Simulation summary

[r²SCAN+rVV10] Na2Pb2S3 (space group I2_13): net moment = 0.00 μB/atom
[r²SCAN+U] CrWCl6 (space group R-3): net moment = 0.75 μB/atom